Calculated properties

Calculations on SrCoO3 (space group P4/mbm) with DFT-r2SCAN yield a crystallographic density D_x of 5.72 g/cm3, a cohesive energy of 4.96 eV/atom and a DOS at the Fermi level of 0.27 per eV per atom. In experiments on SrCoO3 (perovskite, Pm-3m), the density is 5.605 g/cm³ (from unit-cell volume).